Computed values

[r²SCAN+rVV10] hydroxylated monoclinic ZrO2(-111), with 4.5 bridging OH per nm², tetrakis(dimethylamido)hafnium adsorbed on a full inhibitor layer of butanethiol (bound by BuSH + OH* → C4H9S* + H2O; 3.0 per nm²), 1.33 nm² cell: shortest distance from the molecule's H to the surface's Zr = 3.02 Å, height of the precursor's Hf above the undisturbed layer's top heavy atom = 0.3 Å, net Bader charge of the adsorbed molecule = 0.00 e